Calculated properties

OH* → H* + O* on O-precovered Rh(111) (7.9 O atoms/nm²), 1.01 nm² surface supercell by rev-vdW-DF2 (remark: this method missed its lab check on clean surfaces' barriers; the layer rearranges into a higher form than its reference, and a lower one may exist; the search may have missed a lower arrangement of the layer) -> activation barrier from the adsorbed reactant 1.44 eV, reverse activation barrier from the separately adsorbed products 1.09 eV, energy of the transition state less that on the clean surface, both relative to the gas 1.22 eV
loss of one H atom from adsorbed CH3CH2CH3 to the surface, forming CH3CH2CH2* and H*, on Si-terminated CoSi2(111) by RPBE//rev-vdW-DF2 -> energy of the transition state relative to the gas-phase reactant 1.59 eV
neutral V atom interacting with a neutral As atom in vacuum, most stable electronic state found, plus sign indicates excess positive charge on the As side by scalar-relativistic r2SCAN -> dipole moment (1.2 Å apart) 0.90 D, dipole moment (1.3 Å apart) -0.02 D, dipole moment (1.4 Å apart) -0.82 D, dipole moment (1.5 Å apart) -1.48 D, dipole moment (1.6 Å apart) -2.33 D, dipole moment (1.8 Å apart) -3.25 D
amorphous In-Ga-Zn oxide (In:Ga:Zn = 4:2:3), In atom (neighbours O at 2.11, 2.13, 2.20, 2.33 and 2.34 Å; H at 1.81 Å; nearest metal Ga at 2.97 Å; 1.81 Å from the defect) at an O vacancy holding two H (charge 0; as two H on metals; the missing O was bonded to 3 In and 1 Zn; nearest metals Zn at 2.1 Å, In at 2.2 Å, In at 2.3 Å, In at 2.5 Å and Zn at 3.1 Å) by HSE06 on r2SCAN geometries (remark: such values missed their lab check, which had only other elements; a learned potential made the glass) -> quadrupole coupling C_Q of ¹¹⁵In -297 MHz, field-gradient asymmetry η 0.85
•Si≡O_3 centre near the Si(001)/SiO2 interface (model 2), 2.6 Å into the amorphous SiO2 from interface 1, total charge 0, reaction: Si-H → bare Si + H on a nearby anion by r2SCAN + harmonic transition-state theory (remark: one path at one site in one model; only H's modes are counted; no tunnelling; the same calculation in HSE06 missed its lab check) -> kinetic isotope effect on the forward rate, hydrogen over deuterium (at 125 °C) 2.3, kinetic isotope effect on the forward rate, hydrogen over deuterium (at 400 °C) 1.7
polar orthorhombic (Pca21) ZrO2 with Cd on 6.25% of the cation sites and compensating vacancies on 3.12% of the O sites, stress-free, one quasi-random Zr30Cd2O62 cell, uniform polarization reversal with oxygen crossing the cation planes, through Pbcm by DFT (r2SCAN) (remark: not checked against measurements) -> switching barrier 136.4 meV per formula unit, energy of the reversed state relative to the start, with the dopants left in place 0.2 meV per formula unit, spontaneous polarization (half the charge switched along c) 63.5 μC/cm²
beta-Si3N4 (P63/m), vacancy of Si, charge -3, spin 1/2, about Cs symmetry, nucleus: N with 3 Si at 1.72 to 1.78 Å, 2.83 Å from the atom with the most spin by PBEsol on HSE06 geometries -> isotropic ¹⁴N hyperfine coupling a 2.95 MHz, axial ¹⁴N hyperfine coupling b (A∥ = a + 2b) 0.82 MHz, quadrupole coupling eQVzz/h of ¹⁴N -2.54 MHz, net spin on the atom (in its Voronoi cell) 0.014 electrons
Mo(OH)* on Mo(321) by r2SCAN+rVV10//rev-vdW-DF2 (remark: the same calculation in rev-vdW-DF2 missed its lab check; some starts fell apart, so it may be short-lived) -> formation energy (against Mo(s), H2O(g) and H2(g)) -1.21 eV
dissociative electron capture by H3PO3 in the gas phase giving HOPHO + OH⁻, parent molecule: phosphonic acid by B2GP-PLYP-D3(BJ)//ωB97X-D3(BJ) (remark: not checked against measurements) -> thermochemical threshold energy at 0 K 3.26 eV
monoclinic HfO2 (P21/c), interstitial Au atom (Au_i), net spin moment: 0 μB for charge +3, 1 μB for charge +2 by HISS (remark: one charge is never the lowest (negative U); the host also self-traps holes; such barriers missed their lab check, and real ones can be far lower) -> classical capture barrier from the configuration-coordinate curves (hole capture at charge +2) 0.36 eV, Marcus capture barrier (hole capture at charge +2) 0.26 eV
amorphous In-Ga oxide (In:Ga = 1:5), O atom (bonded to 2 In and 2 Ga; to 1 In and 2 Ga without the defect; 3.98 Å from the defect) at an O vacancy holding two H (charge +2; as one H on metal and a hydroxyl; the missing O was bonded to 3 Ga; nearest metals Ga at 2.0 Å, Ga at 2.2 Å, Ga at 2.6 Å, Ga at 3.2 Å and Ga at 3.4 Å) by HSE06 on r2SCAN geometries (remark: such values missed their lab check; a learned potential made the glass; the sign means little, as η is near 1) -> quadrupole coupling C_Q of ¹⁷O 2.22 MHz
Os (P63/mmc), freestanding 0.71 nm thick membrane with (10-10) surface orientation, made, 6 atomic layers, Os termination top and bottom, bulk-truncated d_12 = 0.79 Å by PBEsol on rescaled r2SCAN geometries (remark: this method missed its lab check on elements' work functions) -> work function 5.31 eV